Calculated properties

Task: estimate the rev-vdW-DF2 result for NH2NH adsorbed on Mo(110) precovered with 1.7 C6H6 per nm² (1.75 nm² cell).
Answer: shortest adsorbate-to-substrate N–Mo bond distance 2.15 Å, internal N-H bond length of the adsorbate 1.03 Å and N–N bond length in the adsorbate 1.46 Å